Simulation summary

formula  symmetry  functional  remark  bulk modulus [GPa]  experiment
lithium metatitanate  Immm  MACE-MPA-0 (machine-learned potential)  -  124  -
NbP4  P4/mmm  MACE-MPA-0 (machine-learned potential)  -  131  -
ZnO  F-43m  MACE-MPA-0+D3(BJ) (machine-learned potential)  -  138  ZnO (hexagonal, P63mc): bulk modulus = 143 GPa (293 K, polycrystal average from single-crystal data)
SrCaMn2O6  Fm-3m  MACE-MPA-0 (machine-learned potential)  not the ground state  133  -
gold  -  optB88-vdW  -  143  bulk modulus = 166 GPa (298 K)
alpha-quartz silica  P3221  GGA-PBEsol  -  32  bulk modulus = 36.6 GPa (quartz, isotropic polycrystalline average)
ordered Hf0.75Zr0.25N  Cmmm  GGA-PBE  -  264  -
manganese sulfide  R-3m  r²SCAN  -  83  MnS (alabandite, Fm-3m): bulk modulus = 72 GPa (powder, isothermal, static compression)
NbMoN2  P-3m1  MACE-MPA-0 (machine-learned potential)  -  377  -
tin dioxide  Fd-3m  PET-MAD-S 1.6 (machine-learned potential)  -  93  SnO2 (cassiterite, P42/mnm): bulk modulus = 218 GPa (isothermal)
ZnIn2S4  I-4  SevenNet-l3i5 (machine-learned potential)  -  33  -
ruthenium  Fm-3m  DFT-LDA  -  363  Ru (P63/mmc): bulk modulus = 310.6 GPa (single crystal, 298 K, Reuss value from single-crystal elastic constants)